Formula & Space group & System & Theory & Remark & Result \\
\hline
Si₂N₂O & Cmc2₁ & V(Si), total magnetic moment 0 μB for q = 0 and 1 μB for q = -1, metastable configuration at q = -1 & r²SCAN & one charge is never the lowest (negative U) & configuration-coordinate difference ΔQ between the q = 0 and q = -1 equilibrium geometries 1.37 amu^½ Å; maximum displacement of any atom between the q = 0 and q = -1 geometries 0.13 Å \\
zinc-blende SiGe & F-43m & Ni on Si's site, an ordered alloy, net spin 1 μB at charge +1 and 2 μB at charge 0 & HSE06 & the same atoms are lower as another defect; the spin is unsure & configuration-coordinate difference ΔQ between the q = +1 and q = 0 equilibrium geometries 1.73 amu^½ Å; maximum displacement of any atom between the q = +1 and q = 0 geometries 0.07 Å \\